First-principles data

Formula, Space group, Functional, Result
Sn3SeI2Br2, "P-3m1, No. 164", r²SCAN+rVV10, D_calc 5.12 g/cc; decomposition energy ΔEd (compound minus competing phases) 48 meV/atom; atomisation energy per atom 2.96 eV/atom
TlAsF4, "P21/m, No. 11", DFT-HSE06, net spin moment 0.0 μB/atom